## zinc-blende CdTe (F-43m), vacancy of Te next to interstitial H, charge -1, C2v symmetry
HSE06 at r2SCAN's lattice results
remark: the cell may be too small
average distance between the defect H and its 2 neighbouring Cd atoms in a supercell of 64 lattice sites sampled at a single k-point: 1.928 Å